Calculations on polar orthorhombic (Pca21) HfO2 with Sr on 3.12% of the cation sites and Mo on 3.12% of the cation sites (stress-free, one quasi-random Hf30SrMoO64 cell, single domain, axis 1 the long one and 3 along the polarization as counted from fluorite) with DFT (LDA) (remark: not checked against measurements) yield a piezoelectric coefficient d33 of -2.7 pm/V, a piezoelectric coefficient d31 of -2.6 pm/V, a piezoelectric coefficient d32 of -1.6 pm/V, a piezoelectric coefficient d15 of -1.8 pm/V, a piezoelectric coefficient d24 of 8.4 pm/V and a piezoelectric strain coefficient d33,f of a laterally clamped film, along c of -4.12 pm/V.
Calculations on the reaction Si-Si + HBr → Si-Br + H-Si of one molecule with one Si-Si bond in amorphous Si40O70 (SiOₓ, x = 1.75) (at a 2.32 Å bond chosen as representative, where the Si under attack is bound to 3 O and 1 Si and the departing Si to 2 O and 2 Si, the latter's back bonds at 106°, 106° and 117° to the bond) with rev-vdW-DF2 on r2SCAN+rVV10 geometries (remark: barely checked against measurements; the glass is a bond-switching model; other bonds change too; probably about 0.2 eV too low, to judge by coupled cluster on molecules) yield a barrier height ΔE‡ relative to the infinitely separated molecule and glass of 2.93 eV and a ΔE‡ relative to the molecule's lowest minimum beside the bond of 1.09 eV.
Calculations on an O atom (bonded to 2 In and 2 Zn; 2.51 Å from the defect) at interstitial H (charge +1; as a hydroxyl; nearest metals Zn at 2.3 Å, Zn at 2.5 Å, In at 2.7 Å, In at 2.7 Å and In at 2.7 Å) in a-InZnO (In:Zn = 1:2) with DFT-r2SCAN (remark: not checked against measurements; a learned potential made the glass; without the cell's charged background, about 0.2 eV higher per unit of positive charge; with the core hole its sign may differ) yield an O 1s binding energy shift in the initial-state approximation, relative to the O mean in the pristine film of 0.02 eV and a defect-induced initial-state shift in the O 1s binding energy of the same atom of 0.19 eV.
With HISS, we obtain for interstitial O near the HfSiO4/Si(001) interface (0.8 Å into the amorphous HfSiO4 from interface 2, the lower (001) face of Si against HfSiO4, bonded to 2 Hf at charge 0, bonded to 1 Hf + 1 Si at charge -2, Fermi level at the VBM of Si, against O2 molecules) (remark: one site in one model; includes a wider rearrangement of the stack; the defect moves or rebonds away from this site; not checked against measurements) a formation energy of the 0 charge state of -2.82 eV.
Calculations on yttrium-doped HfO2 in the polar Pca2_1 phase, Y on 6.25% of cation sites with compensating V_O on 1.56% of O sites (epitaxially strained to the (001) plane of the polar phase at 0% biaxial strain, in its own lowest-energy orientation, single Hf30Y2O63 SQS) with r2SCAN+rVV10 yield an average volume per cation of 33.49 Å³ and a half the trace of the in-plane stress tensor (tensile positive) of 0.1 GPa.
With TASK, we obtain for N on O's site with added H near the interface of amorphous Al2O3 on bixbyite In2O3(001) (7.2 Å into the bixbyite In2O3 from interface 1) (remark: one site in one model; one charge is only metastable; the passivant doesn't stay bonded at the defect; a nearby site is lower; a lower state of another sort isn't counted; includes a wider rearrangement of the stack; an unsure charge correction; its depth differs with its charge; the same calculation in HSE06 missed its lab check) an EV-referenced ε(+6/+5) of bixbyite In2O3 of -0.08 eV.
Calculations on an Ir atom dissolved interstitially in amorphous SiOCN with 11% H content (most stable site in each amorphous cell, cell-averaged) with r2SCAN+rVV10 on r2SCAN geometries (remark: not checked against measurements; the glass is a bond-switching model; charge or spin leaves the guest in some cells; inside a band) yield a (+2/+3) thermodynamic transition level above the valence band edge of -0.65 eV.
Calculations on CH3NH2 adsorbed on the Al/Ru termination of RuAl(110) with rev-vdW-DF2 (remark: this method missed its lab check on binding energies) yield a harmonic ΔG_ads at 200 °C, 10 Pa of 0.02 eV, a harmonic ΔG_ads at 300 °C, 10 Pa of 0.26 eV and a harmonic ΔG_ads at 400 °C, 10 Pa of 0.50 eV.
Calculations on the aqueous cleavage of the Si-O bond of Si-OH at a bridgehead of the cage Si(OSiH2O)3SiH (a cluster model of SiO2) by water (helped by H3PO4) (3 extra explicit H2O, [etchant] = 1 M, associative pathway) with PBE0-D3(BJ)/SMD//B3LYP-D4 (remark: this method missed its lab check; the change with temperature is unreliable) yield a log10 of the Eyring rate constant per bond (s⁻¹) at 80 °C and 1 M etchant of 0.2 and a log10 of the Eyring rate constant per bond (s⁻¹) at 160 °C and 1 M etchant of 0.3.
With r2SCAN+rVV10, we obtain for a rock-salt CaO supercell with 2 of its 16 Ca atoms replaced by Zn (one quasi-random cell, stress-free, space group Fmm2) (remark: not checked against measurements) a mean Zn–X distance (X = bonded atom) of 2.281 Å, a shortest nearest-neighbour bond length at Zn sites of 2.216 Å, an effective number of neighbours coordinating zinc of 5.9, a maximum Zn displacement from the ideal position of 0.07 Å, a mean Ca–X distance (X = bonded atom) of 2.366 Å and a shortest nearest-neighbour bond length at Ca sites of 2.325 Å.
With ωB97X-D3(BJ), we obtain for gaseous NbCl5(PMe3)⁻ (doublet, anion of: pentachloro(trimethylphosphine)niobium) a maximum Hirshfeld spin population on a single Cl atom of 0.06 and a Hirshfeld spin density on the trimethylphosphine ligand of 0.03.
Calculations on gaseous MgMe2 (name: dimethylmagnesium) with binary-encounter-Bethe (BEB) theory on G0W0 levels//ωB97X-D3(BJ) (remark: not checked against measurements) yield a total ionisation cross section σ_ion for 70 eV electrons of 10.1 Å², a total ionisation cross section σ_ion for 100 eV electrons of 9.45 Å², a total ionisation cross section σ_ion for 200 eV electrons of 7.09 Å², a total ionisation cross section σ_ion for 500 eV electrons of 3.99 Å² and a total ionisation cross section σ_ion for 1000 eV electrons of 2.37 Å².